Simulation summary

crystal	method	remark	E_m of the substitutional Hf–Cu vacancy pair [eV]
Hf diffusion in bulk Cu	PBEsol	the same calculation in r2SCAN missed its lab check	0.70